First-principles data

- Sn3TiS6Se2 [#166], neutral Li_i, 24-atom supercell: vdW-DF2 calculated ε(lowest unoccupied) − ε(highest occupied) 0.000 eV